crystal, symmetry, case, method, remark, result
tistarite (titanium(III) oxide), -, "Re_Ti, 1 in 16", PBEsol+U, -, N(E) within ~0.4 eV of E_F 0.378 states/eV per atom
Co6ZrSi4, P-6m2, "neutral Si vacancy (6-fold site), 33-atom cell, from the pure elements", r2SCAN+rVV10, doubtful, formation energy E_f 3.16 eV
intermetallic CoCu5Sn6, R-3, -, rVV10, doubtful: it includes the strain energy of another functional's geometry, formation energy from the elements 0.01 eV/atom
yttrium germanide Y5Ge3, Fmmm, "neutral C_i, 32-atom cell, Y-rich", PBEsol, -, formation energy E_f 0.32 eV
calcium yttrium silicide CaY3Si8, P-4m2, "neutral Va_Y (site 2 of 2), 48-atom cell", optPBE-vdW, -, N(E) within ~0.4 eV of E_F 0.361 states/eV per atom
Ba3LaO4, P-1, -, r2SCAN, -, N(E) within ~0.4 eV of E_F 0.236 states/eV per atom
Pb2Sn4CdHgTe8, Fmmm, -, PBEsol, -, cell volume per atom 30.6 Å³ per atom
intermetallic Zr4Al, I4/m, "(110) surface plane, 9.9 Å film", r2SCAN, -, N(E) within ~0.2 eV of E_F 1.264 states/eV per atom
YB4, P4/mbm, "Cd substituting for Y, 1 in 8", PBEsol, -, substitution energy 5.01 eV
In7GaP6As2, Pm, "neutral As_P (site 1 of 6), 32-atom cell, from the pure elements", GAM, doubtful: it includes the strain energy of another functional's geometry, formation energy E_f 0.18 eV
intermetallic CaAgBi, Pnma, -, HSE06, -, calculated bandgap energy 0.00 eV
orthorhombic bismuth ferrite, -, "(100) surface plane, 11.1 Å film", PBEsol, not the ground state, N(E) within ~0.2 eV of E_F 0.525 states/eV per atom; spin polarization near the Fermi level -63.61 %